Calculated properties

## Cr1 Li2 O2 in Immm
r2SCAN meta-GGA results
minimum magnon velocity v_min: 0.59 km s⁻¹

## chromium thiophosphate in C2/m
r2SCAN meta-GGA results
minimum magnon velocity v_min: 0.44 km s⁻¹

## P1 Rh1 V1 in Pnma
r2SCAN meta-GGA results
remark: The state that began with all its spins parallel has moments of quite other sizes, and lies 86 meV per spin above this order in r2SCAN, which is far less than in the model. So its spins don't follow the model, and none of these values can be relied on
minimum magnon velocity v_min: 57 km s⁻¹

## Sc3Te in Pnma
r2SCAN meta-GGA results
minimum magnon velocity v_min: 22 km s⁻¹

## Mg14FeVO16 in P4/mmm
r2SCAN meta-GGA results
minimum magnon velocity v_min: 1.7 km s⁻¹

## Ba2 Mn1 S5 Zr1 in Cmc2_1
r2SCAN meta-GGA results
minimum magnon velocity v_min: 0.27 km s⁻¹

## Co1 Na2 Se2 in Ibam
r2SCAN meta-GGA results
minimum magnon velocity v_min: 2.3 km s⁻¹

## Ba1 Bi1 Cu1 La1 O5 in P4mm
r2SCAN meta-GGA results
minimum magnon velocity v_min: 7.3 km s⁻¹

## Co2 Ga1 O7 Sr2 Y1 in Ima2
r2SCAN meta-GGA results
minimum magnon velocity v_min: 6.8 km s⁻¹

## Li1 O2 V1 in C2/m
r2SCAN meta-GGA results
minimum magnon velocity v_min: 3.7 km s⁻¹

## Co1 Dy1 Si1 in Pnma
r2SCAN meta-GGA results
remark: The state that began with all its spins parallel has moments of quite other sizes, and lies 31 meV per spin above this order in r2SCAN, which is far less than in the model. So its spins don't follow the model, and none of these values can be relied on
minimum magnon velocity v_min: 23 km s⁻¹

## Co1 Mg14 Ni1 O16 in Pmmm
r2SCAN meta-GGA results
minimum magnon velocity v_min: 1.1 km s⁻¹